{"compound": "NaAu2PO4", "space_group": "I-42m", "method": "r²SCAN", "density [g/cm³]": 7.861, "average nearest-neighbour interatomic distance [Å]": 1.866, "lattice constant a [Å]": 6.098, "c lattice constant [Å]": 5.817, "average distance from the Na site to its 18 nearest neighbors [Å]": 3.057}
{"compound": "Mg2GeTe4", "space_group": "I-42m", "method": "HSE", "density [g/cm³]": 4.254, "average nearest-neighbour interatomic distance [Å]": 2.649, "lattice constant a [Å]": 6.602, "c lattice constant [Å]": 11.31, "average distance from the Ge site to its 4 nearest neighbors [Å]": 2.588}
{"compound": "CrNi3Se2S2", "space_group": "Cmm2", "method": "GGA-PBEsol", "density [g/cm³]": 5.276, "average nearest-neighbour interatomic distance [Å]": 2.192, "lattice constant a [Å]": 7.322, "b-axis length [Å]": 7.421, "c lattice constant [Å]": 5.214, "average distance from the Cr site to its 10 nearest neighbors [Å]": 2.452}
{"compound": "Ir4P4Se3S", "space_group": "R3", "method": "HSE", "density [g/cm³]": 10.08, "average nearest-neighbour interatomic distance [Å]": 2.291, "lattice constant a [Å]": 8.129, "c lattice constant [Å]": 10.03, "average distance from the Ir site to its 6 nearest neighbors [Å]": 2.414}
{"compound": "Mg2NbN3", "space_group": "Cmce", "method": "r²SCAN", "density [g/cm³]": 4.049, "average nearest-neighbour interatomic distance [Å]": 1.963, "lattice constant a [Å]": 5.718, "b-axis length [Å]": 10.68, "c lattice constant [Å]": 9.858, "average distance from the Nb site to its 4 nearest neighbors [Å]": 1.957}
{"compound": "PdFe4Co4Ni", "space_group": "P4mm", "method": "GGA-PBEsol", "density [g/cm³]": 9.163, "average nearest-neighbour interatomic distance [Å]": 2.417, "lattice constant a [Å]": 2.810, "c lattice constant [Å]": 14.33, "average distance from the Pd site to its 12 nearest neighbors [Å]": 2.673}
{"compound": "ZrSn", "space_group": "Cmcm", "method": "r²SCAN", "density [g/cm³]": 7.542, "average nearest-neighbour interatomic distance [Å]": 2.890, "lattice constant a [Å]": 4.075, "b-axis length [Å]": 10.76, "c lattice constant [Å]": 4.218, "average distance from the Sn site to its 9 nearest neighbors [Å]": 3.015}
{"compound": "LuB12", "space_group": "Fm-3m", "method": "GGA-PBEsol", "density [g/cm³]": 4.965, "average nearest-neighbour interatomic distance [Å]": 1.779, "lattice constant a [Å]": 7.415, "average distance from the Lu site to its 24 nearest neighbors [Å]": 2.755, "measured": "density = 4.87 g/cm³ (cubic), a = 7.464 Å (UB12 type)"}
{"compound": "MgZn3STe3", "space_group": "R3m", "method": "r²SCAN", "density [g/cm³]": 4.812, "average nearest-neighbour interatomic distance [Å]": 2.550, "lattice constant a [Å]": 4.253, "c lattice constant [Å]": 41.99, "average distance from the Zn site to its 4 nearest neighbors [Å]": 2.579}
{"compound": "TiSeS4", "space_group": "P2/m", "method": "HSE06+D3", "density [g/cm³]": 3.454, "average nearest-neighbour interatomic distance [Å]": 2.421, "lattice constant a [Å]": 5.850, "b-axis length [Å]": 3.447, "c lattice constant [Å]": 6.081, "β (conventional cell) [deg]": 90.67}
{"compound": "K2NaP", "space_group": "P63/mmc", "method": "GGA-PBEsol", "density [g/cm³]": 1.856, "average nearest-neighbour interatomic distance [Å]": 3.174, "lattice constant a [Å]": 5.176, "c lattice constant [Å]": 10.19, "average distance from the K site to its 11 nearest neighbors [Å]": 3.428}
{"compound": "TbAgS2", "space_group": "R-3m", "method": "GGA-PBEsol", "density [g/cm³]": 6.786, "average nearest-neighbour interatomic distance [Å]": 2.731, "lattice constant a [Å]": 3.993, "c lattice constant [Å]": 17.59, "average distance from the Ag site to its 6 nearest neighbors [Å]": 2.735}
{"compound": "La2Zr2O7", "space_group": "Fd-3m", "system": "+2% biaxial strain in the (001) plane", "method": "HSE", "density [g/cm³]": 5.919, "average nearest-neighbour interatomic distance [Å]": 2.177, "shortest bond length from O to its first coordination sphere [Å]": 2.106, "maximum distance from O to its first-shell neighbors [Å]": 2.354, "strain perpendicular to the (001) plane [%]": -1.543, "measured": "unstrained La2Zr2O7 (Fd-3m): density = 6.05 g/cm³"}
{"compound": "LuNiPb", "space_group": "P63mc", "method": "r²SCAN", "density [g/cm³]": 11.87, "average nearest-neighbour interatomic distance [Å]": 2.734, "lattice constant a [Å]": 4.481, "c lattice constant [Å]": 7.094, "average distance from the Ni site to its 7 nearest neighbors [Å]": 2.785}
{"compound": "KZrCl3", "space_group": "P63/mmc", "method": "r²SCAN", "density [g/cm³]": 2.979, "average nearest-neighbour interatomic distance [Å]": 2.803, "lattice constant a [Å]": 7.475, "c lattice constant [Å]": 5.453, "average distance from the Zr site to its 8 nearest neighbors [Å]": 2.670}
{"compound": "Mn5Hg", "space_group": "Cmmm", "method": "GGA-PBEsol", "density [g/cm³]": 10.66, "average nearest-neighbour interatomic distance [Å]": 2.407, "lattice constant a [Å]": 3.787, "b-axis length [Å]": 10.31, "c lattice constant [Å]": 3.790, "d_avg (Mn site to first-shell neighbours) [Å]": 2.692}